With PET-OMat-S (machine-learned potential), we obtain for RuCo2Si6 (space group Immm) a volume of 13.8 Å³/atom. Calculations on rhombohedral InFe3O6 (space group R3) (+2% (0001) biaxial strain) with LDA yield a net magnetic moment of 0.50 μB/atom. Calculations on tetragonal Cu2ScN2I (space group I-4m2) with PBE yield a density of states within about 0.2 eV of the Fermi level of 0.326 states/eV per atom. Calculations on monoclinic Ga3Al3Bi2N4 (space group Cm) with PET-OMat-S (machine-learned potential) yield a lowest optical phonon at the zone centre (negative if imaginary) of 50.79 cm⁻¹. Calculations on rock-salt PbTe (-1.2% uniaxial deformation along [001]) with GW (G0W0@PBE) yield a calculated smallest direct gap of 1.019 eV. As measured, unstrained PbTe (rocksalt, Fm-3m) has a smallest direct gap of 0.32 eV (300 K). With PBE+D3(BJ), we obtain for rhombohedral PbGePAs (space group R3m) (pressure: 8 GPa) a lattice constant a of 3.701 Å, a lattice constant c of 24.27 Å, a density of 6.675 g/cm³, a mean distance to the nearest neighbour of 2.374 Å, a shortest distance from As to its first shell of neighbours of 2.419 Å and a longest distance from As to its first shell of neighbours of 2.419 Å. With PBEsol, we obtain for 2H-AlP (+1% (0001) biaxial strain) (remark: without LO-TO splitting) a highest zone-center phonon frequency of 425 cm-1. Calculations on monoclinic Cu2CdHfO4 (space group C2/m) (+1% (001) biaxial strain) with MACE-MPA-0 (machine-learned potential) yield an energy relative to the unstrained cell of 1.924 meV/atom and a mean in-plane stress, positive in tension of 2.079 GPa.